PBEsol gives Sc2GeO4 [R-3m, rhombohedral] (at a pressure of 1.5 GPa) a volume of 12.6 Å³ per atom. r²SCAN gives Co4Pd3Ni3 [P3m1] a net magnetic moment of 1.11 μB per atom. mTASK gives CuAl8 [I4/mmm, tetragonal] (under biaxial strain of -1% in the (001) plane) a density of states within about 0.2 eV of the Fermi level of 0.283 states/eV per atom. LDA gives SrY2S4 [P2/m, monoclinic] (remark: doubtful: it includes the strain energy of another functional's geometry) a formation energy of -2.24 eV per atom. PBEsol gives coesite (SiO2) [C2/c] (+0.8% biaxial strain in the (010) plane) a hole mass (harmonic mean over directions) of 3.781 m_e, an energy relative to the unstrained cell of 0.820 meV/atom and a mean in-plane stress, positive in tension of 1.781 GPa. PBEsol predicts that AuCuO [Cmcm, orthorhombic] has a lowest optical phonon at the zone centre (negative if imaginary) of 33.52 cm⁻¹. MACE-MPA-0 (machine-learned potential) predicts that Ca2Zn3S3Te2 [R3m, rhombohedral] has a formation energy of -1.06 eV per atom. PET-MAD-S 1.6 (machine-learned potential) predicts that CaAgTeF [P4/nmm] (-1% uniaxial strain along [001]) has a volume of 20.9 Å³ per atom. sX-LDA gives Hf3Pt [Pm-3n, cubic] a volume of 18.3 Å³ per atom. LDA predicts that Li2CdSiS2Se2 [Cc, monoclinic] (remark: doubtful: it includes the strain energy of another functional's geometry) has a formation energy of -0.95 eV per atom. PBEsol gives Fe3PdTe8 [C2/m, monoclinic] a net magnetic moment of 0.19 μB per atom. r2SCAN+D3(BJ) predicts that SnF4 [C2/c] (at 3 GPa) has a lowest optical phonon at the zone centre (negative if imaginary) of 123.7 cm⁻¹. HSE06+D3 predicts that carbon dioxide-I (at a pressure of 4 GPa) has a computed smallest direct gap of 8.951 eV. HISS gives La3Cu2Sn4 [C2/m, monoclinic] (under biaxial strain of +1% in the (100) plane) a density of states within about 0.2 eV of the Fermi level of 0.302 states/eV per atom, an energy relative to the unstrained cell of 2.679 meV/atom and a mean in-plane stress, positive in tension of 1.576 GPa. rSCAN gives chalcopyrite copper thiogallate (+1.5% [100] uniaxial strain, lateral dimensions fixed) a computed smallest direct gap of 1.165 eV. When unstrained CuGaS2 (chalcopyrite, I-42d) is measured, the band gap is 2.5 eV. PBEsol predicts that Yb3InC [Pm-3m, cubic] (remark: doubtful: two programs disagree under PBEsol) has a density of states within about 0.2 eV of the Fermi level of 1.505 states/eV per atom.